{"compound": "Cr4TiVC4", "space_group": "C2/m", "method": "DFT-PBE", "mean bond length between the Ti site and its 6 nearest neighbours [Å]": 2.125}
{"compound": "monoclinic MoS4Ti", "space_group": "P2/m", "method": "PBE+D3(BJ)", "mean bond length between the Ti site and its 6 nearest neighbours [Å]": 2.402}
{"compound": "monoclinic O8Si2SnTi", "space_group": "Pm", "method": "DFT-PBEsol", "mean bond length between the Ti site and its 6 nearest neighbours [Å]": 1.943}